DFT results

With HISS, we obtain for Cs2KAc3Te6 (C2/m) a computed electronic band gap of 2.78 eV. Calculations on RhCsS2 (R-3m) with PBEsol yield a frequency of the lowest Γ-point optical mode (negative values denote imaginary frequencies) of 69.07 1/cm. With r2SCAN, we obtain for ordered Zr0.5Ti0.5O2 (I41md) (remark: doubtful: two programs disagree under PBEsol) a frequency of the lowest Γ-point optical mode (negative values denote imaginary frequencies) of 31.58 1/cm. Calculations on ordered ZrAgGa0.5Al0.5 (P-6m2) with r2SCAN yield an atomic volume of 18.5 Å³ per atom. Calculations on PtSnTiS6 (R3) (at 6 GPa) with HSE06+D3(BJ) yield an atomic volume of 17.6 Å³ per atom. With r2SCAN, we obtain for RhP (Pnma) an electron-phonon resistivity at 300 K of 66.4 μΩ·cm. With r2SCAN, we obtain for ZnLiRbO2 (P3m1) a theoretical density of 4.680 g/cm³, an average nearest-neighbor distance of 2.148 Å, a unit-cell parameter a of 3.392 Å, a cell length c of 6.756 Å and a mean Rb-site bond distance (CN = 18) of 3.171 Å. Calculations on SnAu2 (I4/mmm) with r2SCAN yield a bulk modulus K of 96 GPa. Calculations on AlAg (I41/amd) with LDA (remark: doubtful) yield a mean magnitude of the group velocity on the Fermi surface of 9.249 10⁵ m/s. With PBEsol, we obtain for KNa7Se4 (P-43m) an enthalpy of formation of -1.03 eV/atom. Calculations on Mg4CsAs3 (P4/mmm) with MACE-MPA-0 (machine-learned potential) yield a bulk modulus K of 23 GPa. Calculations on Rb2Ge2SbBi (Cm) with PET-OMat-S+D3(BJ) (machine-learned potential) yield a frequency of the highest optical mode at Γ in the computed cell of 212.2 1/cm.